Simulation summary

[r²SCAN] Ca2ZrRh4As3 (P-4m2): interband ε2 (0.5 eV) = 49, interband ε2 (0.75 eV) = 31, interband ε2 (1 eV) = 21, interband ε2 (1.25 eV) = 20, interband ε2 (1.5 eV) = 13, interband ε2 (2 eV) = 18
[r²SCAN] Sc3NiPd2Ga3 (P-62m): electrons per atom (filled shells, Sc 3d) = 1.8, band centre from the Fermi level (filled shells, Sc 3d) = -2.17 eV, electrons per atom (filled shells, Ni 3d) = 8.9, band centre from the Fermi level (filled shells, Ni 3d) = -1.89 eV, electrons per atom (filled shells, Pd 4d) = 9.2, band centre from the Fermi level (filled shells, Pd 4d) = -3.77 eV
[r²SCAN] Mg3Ir2P2 (Cmcm): states at Fermi level with spin-orbit coupling = 0.27 per eV per atom, cohesive energy with spin-orbit coupling = 4.17 eV/atom
[r²SCAN] SrPt2 (Fd-3m): mean Bader charge (Sr) = 1.38 e, mean Bader charge (Pt) = -0.69 e
[r²SCAN] CuAuAl2O4 (P-6m2): energy above hull = 77 meV/atom, cohesive energy = 5.42 eV/atom, density = 7.46 g/cm³, formation energy with spin-orbit coupling = -2.183 eV/atom
[r²SCAN] Eu2CmTaO6 (P21/c): calculated band gap = 0.47 eV
[r²SCAN] wolframite-type ScNbO4 (P2/c): distance to the next valence band = 0.00 eV
[r²SCAN] Sc2Ga3Al (Fmmm): permittivity at 633 nm (ε1) = 2.1, permittivity at 633 nm (ε2) = 22
[r²SCAN] CuPt2S4 (P2/m): hole mass (at 27° from c) = 0.38 m_e, hole mass (along b) = 1.4 m_e, hole mass (at 27° from the normal to the bc plane) = 1.9 m_e
[r²SCAN] Ba2PdH4 (Pnma): mean Bader basin volume (Ba) = 27.3 Å³, mean Bader basin volume (Pd) = 23.6 Å³, mean Bader basin volume (H) = 10.0 Å³
[r²SCAN] W4Cr9 (R-3m): shear modulus = 105 GPa, Young's modulus = 278 GPa, Poisson ratio = 0.32, density = 11.8 g/cm³, hydrostatic bulk modulus = 265 GPa, universal anisotropy index = 0.25
[r²SCAN] Hf4Ni3As8 (P-4m2): absorption of a small sphere in water (400 to 700 nm) = 14 μm²/μm³, absorption of a small sphere in water (700 to 1350 nm) = 4.2 μm²/μm³